Calculated properties

HfZrO4 in Pc, La on Hf's site next to Y on Hf's site, polar orthorhombic phase, Hf and Zr in alternate (001) planes, charge -1, spin 1/2, about C1 symmetry, nucleus: O with 1 O at 2.13 Å, 1 Hf at 2.19 Å, 2 Zr at 2.19 to 2.28 Å and 1 Y at 2.38 Å, 2.13 Å from the atom with the most spin by PBEsol on HSE06 geometries (remark: this charge is never the stable one) => isotropic hyperfine parameter a for ¹⁷O -45.9 MHz, anisotropic ¹⁷O hyperfine coupling constant b (A∥ = a + 2b) -54.4 MHz, ¹⁷O quadrupolar coupling constant CQ -5.27 MHz, net spin within the atom's Voronoi cell 0.346 electrons
monoclinic zirconia, Te-for-O substitution (Te_{O}), charge +1, spin 1/2, on the O site with 3 Zr at a mean 2.09 Å, about C1 symmetry, nucleus: O with 3 Zr at 2.07 to 2.22 Å, 3.03 Å from the atom with the most spin by HSE (remark: this charge is never the stable one) => isotropic hyperfine parameter a for ¹⁷O -6.63 MHz, anisotropic ¹⁷O hyperfine coupling constant b (A∥ = a + 2b) -2.81 MHz, ¹⁷O quadrupolar coupling constant CQ 1.43 MHz, EFG asymmetry parameter η 0.09, net spin within the atom's Voronoi cell 0.021 electrons, s-projected spin magnetization within the atom's PAW sphere 0.001 electrons
monoclinic hafnium oxide in P2₁/c, #14, defect pair of a Ti-for-Hf substitution and a Li interstitial defect (Ti_{Hf}–Liᵢ), charge 0, spin 1/2, about C1 symmetry, nucleus: O with 1 Li at 2.07 Å, 3 Hf at 2.17 to 2.25 Å and 1 Ti at 2.24 Å, 2.24 Å from the atom with the most spin by DD-PBE0 on HSE06 geometries => isotropic hyperfine parameter a for ¹⁷O 1.88 MHz, anisotropic ¹⁷O hyperfine coupling constant b (A∥ = a + 2b) -1.95 MHz, ¹⁷O quadrupolar coupling constant CQ 0.84 MHz, net spin within the atom's Voronoi cell 0.012 electrons
θ-alumina in C2/m, #12, defect pair of a F-for-O substitution and a Mg-for-Al substitution (F_{O}–Mg_{Al}), charge +1, spin 1/2, on the O site with 3 Al at a mean 1.83 Å and the Al site with 6 O at a mean 1.93 Å, about C1 symmetry, nucleus: O with 2 Al at 1.83 to 1.98 Å and 1 Mg at 2.10 Å, with the most spin by DD-PBE0 on HSE06 geometries (remark: HSE06, which gave the structure, may spread the hole too far) => isotropic hyperfine parameter a for ¹⁷O -59.1 MHz, anisotropic ¹⁷O hyperfine coupling constant b (A∥ = a + 2b) -129 MHz, ¹⁷O quadrupolar coupling constant CQ -14.9 MHz, net spin within the atom's Voronoi cell 0.863 electrons
hafnium silicate in I4₁/amd, #141, defect pair of a N-for-O substitution and a Si-on-Hf antisite (N_{O}–Si_{Hf}), charge -2, spin 1/2, about C1 symmetry, nucleus: O with 1 Si at 1.59 Å and 1 Hf at 2.07 Å, 2.81 Å from the atom with the most spin by HSE => isotropic hyperfine parameter a for ¹⁷O -51.4 MHz, anisotropic ¹⁷O hyperfine coupling constant b (A∥ = a + 2b) -3.90 MHz, ¹⁷O quadrupolar coupling constant CQ -2.76 MHz, EFG asymmetry parameter η 0.13, net spin within the atom's Voronoi cell 0.047 electrons, s-projected spin magnetization within the atom's PAW sphere 0.006 electrons
B4 zinc oxide, Re-for-Zn substitution (Re_{Zn}), charge +3, spin 1, about C3v symmetry, nucleus: O with 3 Zn at 1.98 to 1.99 Å and 1 Re at 2.10 Å, 2.1 Å from the atom with the most spin by PBEsol on HSE06 geometries => isotropic hyperfine parameter a for ¹⁷O 1.20 MHz, anisotropic ¹⁷O hyperfine coupling constant b (A∥ = a + 2b) 1.40 MHz, ¹⁷O quadrupolar coupling constant CQ -0.81 MHz, net spin within the atom's Voronoi cell 0.042 electrons
tetragonal strontium titanate in I4/mcm, #140, Mo-for-Ti substitution (Mo_{Ti}), charge +1, spin 1/2, about C1 symmetry, nucleus: O with 1 Mo at 1.86 Å, 1 Ti at 2.14 Å and 2 Sr at 2.69 to 2.73 Å, 1.86 Å from the atom with the most spin by r²SCAN on HSE06 geometries (remark: some of the distortion may be the host's own; in a test radical the isotropic part was over 25% off the all-electron value) => isotropic hyperfine parameter a for ¹⁷O 2.97 MHz, anisotropic ¹⁷O hyperfine coupling constant b (A∥ = a + 2b) -1.45 MHz
A-lanthanum oxide, defect pair of a Hf-for-La substitution and a vacant La site (Hf_{La}–Vac_{La}), charge +1, spin 1/2, about C1 symmetry, nucleus: O with 4 La at 2.41 to 2.68 Å, 3.61 Å from the atom with the most spin by PBEsol on HSE06 geometries (remark: a lower, rearranged state exists) => isotropic hyperfine parameter a for ¹⁷O -3.06 MHz, anisotropic ¹⁷O hyperfine coupling constant b (A∥ = a + 2b) -5.49 MHz, ¹⁷O quadrupolar coupling constant CQ -1.58 MHz, net spin within the atom's Voronoi cell 0.035 electrons
β-gallium oxide, defect pair of a Be-for-Ga substitution and a Mg-for-Ga substitution (Be_{Ga}–Mg_{Ga}), charge -1, spin 1/2, on the Ga site with 4 O at a mean 1.84 Å and the Ga site with 6 O at a mean 2.00 Å, about C1 symmetry, nucleus: O with 1 Be at 1.73 Å, 1 Ga at 1.91 Å and 1 Mg at 2.17 Å, with the most spin by r²SCAN on HSE06 geometries (remark: in a test radical the isotropic part was over 25% off the all-electron value) => isotropic hyperfine parameter a for ¹⁷O -97.1 MHz, anisotropic ¹⁷O hyperfine coupling constant b (A∥ = a + 2b) -114 MHz
α-quartz silica in P3₂21, #154, Tc-for-Si substitution (Tc_{Si}), charge +1, spin 1, about C2 symmetry, nucleus: O with 1 Si at 1.66 Å and 1 Tc at 1.80 Å, 1.8 Å from the atom with the most spin, mean of 2 alike by HSE => isotropic hyperfine parameter a for ¹⁷O -6.27 MHz, anisotropic ¹⁷O hyperfine coupling constant b (A∥ = a + 2b) 6.32 MHz, ¹⁷O quadrupolar coupling constant CQ -5.12 MHz, EFG asymmetry parameter η 0.38, net spin within the atom's Voronoi cell 0.133 electrons, s-projected spin magnetization within the atom's PAW sphere 0.002 electrons
anatase titanium dioxide, Co-for-Ti substitution (Co_{Ti}), charge 0, spin 1/2, about C2v symmetry, nucleus: O with 1 Co at 1.92 Å and 2 Ti at 1.92 Å, 1.92 Å from the atom with the most spin by PBEsol on HSE06 geometries (remark: a lower, rearranged state exists) => isotropic hyperfine parameter a for ¹⁷O 0.40 MHz, anisotropic ¹⁷O hyperfine coupling constant b (A∥ = a + 2b) 1.64 MHz, net spin within the atom's Voronoi cell -0.013 electrons
cubic indium oxide, defect pair of a Zr-for-In substitution and interstitial O (Zr_{In}–Oᵢ), charge 0, spin 1/2, on the In site with 6 O at a mean 2.19 Å, about C1 symmetry, nucleus: O with 1 Zr at 2.08 Å, 1 O at 2.09 Å and 2 In at 2.09 to 2.19 Å, 2.09 Å from the atom with the most spin by PBEsol on HSE06 geometries (remark: this charge is never the stable one) => isotropic hyperfine parameter a for ¹⁷O -53.6 MHz, anisotropic ¹⁷O hyperfine coupling constant b (A∥ = a + 2b) -62.2 MHz, ¹⁷O quadrupolar coupling constant CQ -3.70 MHz, net spin within the atom's Voronoi cell 0.394 electrons
rutile GeO2 in P42/mnm, N on O's site next to N on O's site, charge -1, spin 1/2, about C1 symmetry, nucleus: O with 3 Ge at 1.87 to 1.93 Å, 2.68 Å from the atom with the most spin by r²SCAN on HSE06 geometries (remark: in a test radical the isotropic part was over 25% off the all-electron value) => isotropic hyperfine parameter a for ¹⁷O -7.39 MHz, anisotropic ¹⁷O hyperfine coupling constant b (A∥ = a + 2b) -3.76 MHz
periclase (magnesium oxide), defect pair of a B-for-Mg substitution and a Ti-for-Mg substitution (B_{Mg}–Ti_{Mg}), charge 0, spin 3/2, about C1 symmetry, nucleus: O with 4 Mg at 1.97 to 2.08 Å and 1 Ti at 2.08 Å, 2.08 Å from the atom with the most spin by DD-PBE0 on HSE06 geometries (remark: a state with opposed spins is lower; the ground state is unsure) => isotropic hyperfine parameter a for ¹⁷O -12.3 MHz, anisotropic ¹⁷O hyperfine coupling constant b (A∥ = a + 2b) -2.70 MHz, ¹⁷O quadrupolar coupling constant CQ 2.16 MHz, net spin within the atom's Voronoi cell 0.069 electrons